[DFT-PBEsol] BeInAlSeS3 [P1]: total (electronic + ionic) dielectric constant = 9.3
[DFT-HSE06] BaCu2SiSe2Te2 [C2]: mean bond length between the Cu site and its 5 nearest neighbours = 2.598 Å
[DFT-r2SCAN] monoclinic Sr2ZnO2Br2 [C2/m, #12]: hole effective mass m_h* harmonically averaged over directions = 1.817 m0, largest normal-mode wavenumber at the simulation cell's Brillouin-zone center = 695.8 cm^-1
[DFT-HSE06] tetragonal MgIn2Te4 [I4/m, #87]: crystallographic density D_x = 5.024 g/cm^3, mean nearest-neighbour distance = 2.834 Å, unit-cell parameter a = 8.313 Å, c-axis length = 7.312 Å, mean bond length between the Mg site and its 4 nearest neighbours = 2.903 Å; vs experiment: MgIn2Te4 (β-Cu2HgI4 type, I-42m): density = 5.39 g/cm³
[PET-OMat-S (machine-learned potential)] monoclinic La4PAsSb2 [P2/m, #10], under uniaxial strain of +1% in the [001] direction, other dimensions fixed: E_strain = 0.973 meV per atom, σ (uniaxial, tension positive) = 0.965 GPa
[DFT-PBEsol] NaGaSTe [Cc]: atomic volume = 27.2 Å^3/atom
[r²SCAN-L] RhPt2 [P-3m1]: formation enthalpy = 0.00 eV/atom
[HSE06+D3(BJ)] CuYTe2 [R3m]: theoretical lowest direct bandgap = 1.442 eV, hole effective mass m_h* harmonically averaged over directions = 0.374 m0